Calculated properties

When the Fe–Li complex (Fe_Ga–Li_Ga) in gallium(III) nitride (charge -1, spin 3, about Cs symmetry, nucleus: Ga with 4 N at 1.94 to 1.95 Å, 3.21 Å from the atom with the most spin, mean of 2 alike) is calculated with r²SCAN on HSE06 geometries (remark: a state with opposed spins is lower; not HSE06's ground state; the isotropic part lacks core polarization; in a test radical the isotropic part was over 25% off the all-electron value), the ⁶⁹Ga isotropic hyperfine coupling is 6.59 MHz and the b(⁶⁹Ga) (axial hf term, A∥ = a + 2b) is 0.71 MHz.